Calculated properties

Formula	Space group	Case	Functional	Remark	Result
rutile SnO$_2$	-	Ca incorporated on the Sn sublattice (Ca$_{\mathrm{Sn}}$), charge +1, spin 3/2, about Cs symmetry, nucleus: Sn with 6 O at 1.98 to 2.13 Å, 2.13 Å from the atom with the most spin	HSE06 hybrid DFT	the ground state is unsure; the isotropic part lacks core polarization	isotropic ¹¹⁹Sn hyperfine coupling a 40.7 MHz; axial ¹¹⁹Sn hyperfine coupling b (A∥ = a + 2b) 1.40 MHz
gaseous RhH(OAc)2	-	name: bis(acetato)hydridorhodium	G0W0@ωB97X-D3(BJ)//ωB97X-D3(BJ)	not checked against measurements	binding energy of occupied level 7 (counted from the highest, with levels of like energy grouped) 12.7 eV; binding energy of occupied level 8 (counted from the highest, with levels of like energy grouped) 13.0 eV; binding energy of occupied level 9 (counted from the highest, with levels of like energy grouped) 14.3 eV; binding energy of occupied level 10 (counted from the highest, with levels of like energy grouped) 14.7 eV; binding energy of occupied level 11 (counted from the highest, with levels of like energy grouped) 16.2 eV; binding energy of occupied level 12 (counted from the highest, with levels of like energy grouped) 16.4 eV
C substituting for N in a TiN(001)/monoclinic HfO$_2$(010)/TiN(001) stack carrying 7.5 extra O atoms per nm²	-	electrode termination layer at interface 1, number of Ti neighbours = 5, sheet density 9.4×10¹³/cm²	LAK	one site in one model	Bader charge of the C atom -1.75 e
GaSb (F-43m) at 6.25% Se occupancy of the Sb site (1.1×10²¹ Se atoms per cm³)	-	ordered doping with neutral centers, lattice parameters constrained to undoped r2SCAN+rVV10 values, excluding spin-orbit coupling	LAK on r2SCAN geometries	not checked against measurements	spectral weight kept by the unfolded band (at the Fermi surface) 63 %; share of the band on Se (at the Fermi surface) 6.9 %; share of the band on the replaced atom before doping (at the Fermi surface) 3.3 %
TaN	P-62m	Ag diffusing by the vacancy mechanism, on the Ta sublattice, in a pair with one Ta vacancy	PBEsol on r2SCAN geometries	not checked against measurements; may not be converged with the cell's size	solute-vacancy binding energy (positive if they attract) 0.25 eV
ZrSiO4	I41/amd	F on O's site next to Y on Zr's site, charge +1, spin 1/2, about C1 symmetry, nucleus: Si with 4 O at 1.60 to 1.67 Å, 1.67 Å from the atom with the most spin	PBEsol on HSE06 geometries	-	net spin on the atom (in its Voronoi cell) -0.005 electrons
gaseous Ta(CH2SiMe3)Cl4	-	name: tetrachloro(trimethylsilylmethyl)tantalum	binary-encounter-Bethe (BEB) theory on G0W0 levels//ωB97X-D3(BJ)	not checked against measurements	total electron-impact ionization cross section at 12 eV 0.639 Å²; total electron-impact ionization cross section at 15 eV 4.66 Å²; total electron-impact ionization cross section at 20 eV 13.3 Å²; total electron-impact ionization cross section at 30 eV 24.5 Å²; total electron-impact ionization cross section at 50 eV 32.9 Å²; total electron-impact ionization cross section at 70 eV 34.2 Å²
fluorinated (-111) face of monoclinic-phase HfO$_2$ carrying 18.3 fluorine atoms per square nanometer	-	C atom (bonded to 3 H and N; C-N 1.45 Å; one of 2 alike) of intact adsorbed Hf(NEtMe)4, adsorbed at a surface density of 0.76 × 10¹⁴ per cm²	r2SCAN ΔSCF on r2SCAN+rVV10 geometries	its lab check passed, but had no case like this; the surface is metastable, as it has a lower form; a bond of the surface opens	core-level C 1s binding energy (from the vacuum level of the adsorbate-free surface, calibrated to one measured line) 291.94 eV
β-Ga$_2$O$_3$	C2/m	Zn incorporated on the Ga sublattice complexed with interstitial Li (Zn$_{\mathrm{Ga}}$–Li$_{\mathrm{i}}$), charge +2, spin 1, on the Ga site with 4 O at a mean 1.84 Å, about Cs symmetry, nucleus: Li with 4 O at 1.87 to 1.97 Å, 1 Zn at 2.50 Å and 1 Ga at 2.51 Å, part of the defect, 1.89 Å from the atom with the most spin	DD-PBE0 on HSE06 geometries	-	isotropic ⁷Li hyperfine coupling a -0.57 MHz; axial ⁷Li hyperfine coupling b (A∥ = a + 2b) 2.31 MHz; quadrupole coupling eQVzz/h of ⁷Li 0.20 MHz; net spin on the atom (in its Voronoi cell) 0.006 electrons
Si vacancy near the interface in a HfO$_2$/SiO$_2$/Si$_{0.75}$Ge$_{0.25}$(001) stack, Si$_{0.75}$Ge$_{0.25}$ strained to Si	-	d = 1.6 Å from interface 4 into Si$_{0.75}$Ge$_{0.25}$, bottom (001) face of Si$_{0.75}$Ge$_{0.25}$ facing SiO$_2$, 4-fold Si coordination	r2SCAN meta-GGA	one site in one model; the defect moves or rebonds away from this site; includes a wider rearrangement of the stack; not converged with the cell's size; the same calculation in HSE06 missed its lab check	effective correlation energy U (charge +1) 0.57 eV; effective correlation energy U (charge 0) 0.90 eV
bare NiAl(110) following oxygen adsorption, 8.7 × 10¹⁴ cm⁻² O added	-	simulation cell with a 0.92 nm² cross-section parallel to the surface	rev-vdW-DF2//r2SCAN+rVV10	a rebuilt layer, which a real surface needn't reach; r2SCAN+rVV10 missed its lab check on level shifts	change in work function from the unmodified surface 0.71 eV
Ga-Zn-O in the amorphous phase (Ga:Zn at. ratio 5:1)	-	Zn atom (bonded to 5 O; 2.60 Å from the defect) at interstitial H (charge -1; as a hydroxyl; nearest metals Ga at 2.4 Å, Ga at 2.5 Å, Ga at 2.5 Å, Ga at 2.6 Å and Zn at 2.6 Å)	LAK on r2SCAN geometries	such values missed their lab check; a learned potential made the glass; metals trap two of the electrons; includes a lasting rearrangement of the glass	quadrupole coupling C_Q of ⁶⁷Zn 19.0 MHz
H-covered 3C-SiC(001)(2×1)	-	reaction SiH2(g) + H* → SiH3* (insertion in a surface bond) at a surface Si atom, cell cross-section 1.52 nm² parallel to the surface	ωB97M-V//r2SCAN+rVV10	not checked against measurements; a structure isn't fully relaxed	adsorption energy before reaction (negative if bound) -0.88 eV; reaction energy (from the separated reactants to the product) -2.43 eV
bare wurtzite ZnO(10-10)	-	ordered monolayer of the carboxylic acid C11H5F17O2 (R-COOH → RCOO* + H*, R = 1H,1H,2H,2H-perfluorodecyl, H* on a surface anion), 2.98 molecules per nm², 1 per cell	rev-vdW-DF2	not checked against measurements	reaction energy per molecule (from the uncoated surface and the gas, negative if favourable) -3.01 eV; reaction energy per area (from the uncoated surface and the gas, negative if favourable) -9.0 eV/nm²
the product complex of the gas-phase reaction CoCp2 + Si(NH2)4 → Co(NH2)Cp + Si(NH2)3(cyclo[CHCHCHCHCH])	-	doublet; second reactant: a molecular model of an amino group; surface modeled: silicon nitride	PW6B95-D3(BJ)//ωB97X-D3(BJ)	not checked against measurements	enthalpy at 298 K relative to the separated reactants 98.5 kJ/mol
a single P adatom on monolayer 1T-ZrS2	-	-	transition-state theory on r2SCAN+rVV10	this method missed its lab check on barriers	rate per path of hopping in the easiest direction (25 °C) 1.6e+06 s⁻¹; rate per path of hopping in the easiest direction (100 °C) 2.6e+07 s⁻¹; rate per path of hopping in the easiest direction (250 °C) 6.5e+08 s⁻¹; rate per path of hopping in the easiest direction (400 °C) 3.8e+09 s⁻¹
hydroxylated (0001) surface of hexagonal La$_2$O$_3$ with 10.0 OH groups per nm²	-	O atom (bonded to H and C, and to La of the surface; donating an H bond to O) of intact adsorbed hexafluoroacetylacetone (enol), adsorbed at a surface density of 0.83 × 10¹⁴ per cm²	r2SCAN on r2SCAN+rVV10 geometries	one of several forms of this termination; the surface is metastable, as it has a lower form; a bond of the surface opens; a little less sure, as it converged slowly	Bader charge of O (with the core hole, counting its charge) -0.75 e; adsorbate's gain of Bader electrons with the core hole (which overstates the charge transfer) 0.21
bare (0001) β-Si$_3$N$_4$	-	surface N atom (bonded to 2 Si, and to Ge of the adsorbate; 0.3 Å below the adsorbate-free surface's top heavy atom) beside reacted GeH4 (split into GeH3 (on N and Si) and H (on Si)), adsorbed at a surface density of 0.67 × 10¹⁴ per cm²	HSE06 ΔSCF on r2SCAN+rVV10 geometries	its lab check passed, but had no case like this; the surface is metastable, as it has a lower form; other products may be lower	core-level N 1s binding energy (from the vacuum level of the adsorbate-free surface, calibrated to one measured line) 403.52 eV; core-level N 1s binding-energy shift (relative to the substrate's own line) 0.86 eV
Ga-Zn-O in the amorphous phase (Ga:Zn at. ratio 1:2)	-	Zn atom (bonded to 5 O; to 4 O without the defect; 3.59 Å from the defect) at interstitial H (charge -1; as H on metal; nearest metals Ga at 1.6 Å, Zn at 1.7 Å, Zn at 2.8 Å, Ga at 3.1 Å and Zn at 3.4 Å)	LAK on r2SCAN geometries	such values missed their lab check; a learned potential made the glass; usually not the lowest form at this charge; includes a lasting rearrangement of the glass; the sign means little, as η is near 1	quadrupole coupling C_Q of ⁶⁷Zn -21.5 MHz
alpha-quartz SiO$_2$	P3$_2$21	missing Si atom complexed with interstitial H (V$_{\mathrm{Si}}$–H$_{\mathrm{i}}$), total magnetization (μB): 2 for q = +1, 1 for q = 0	r2SCAN meta-GGA	-	mass-weighted displacement ΔQ between the charge states (+1/0) 8.06 amu^½ Å; largest displacement of an atom between the charge states (+1/0) 1.15 Å
otherwise clean InP(111)A-2×2	-	reaction CH3* + H* → CH4(g) (recombinative desorption) at two bonded surface atoms (In-CH3 and P-H), cell cross-section 1.80 nm² parallel to the surface	ωB97M-V//r2SCAN+rVV10	r2SCAN+rVV10 missed its lab check on barriers; a higher saddle may lie on the way	activation barrier 1.98 eV; reverse barrier (from the adsorbed products) 2.39 eV
alpha-Al$_2$O$_3$	R-3c	Ga incorporated on the Al sublattice complexed with interstitial H (Ga$_{\mathrm{Al}}$–H$_{\mathrm{i}}$), total magnetization (μB): 0 for q = -1, 1 for q = -2	HISS	this method missed its lab check	transition level above valence band (-1/-2) 8.57 eV; transition level below conduction band (-1/-2) 0.87 eV
amorphous indium gallium zinc oxide with an atomic ratio of In:Ga:Zn = 2:1:3	-	Zn atom (bonded to 4 O at 1.91 to 2.24 Å), sample 7, generated by quenching, no defect introduced	r2SCAN with semicore states	such values missed their lab check; a learned potential made the glass	quadrupole coupling C_Q of ⁶⁷Zn 33.9 MHz
In-Ga-O in the amorphous phase (In:Ga at. ratio 2:1)	-	O atom (bonded to 2 In and 1 Ga at 1.83 to 2.12 Å), sample 6, generated by quenching, no defect introduced	LAK on r2SCAN geometries	such values missed their lab check; a learned potential made the glass	quadrupole coupling C_Q of ¹⁷O 4.90 MHz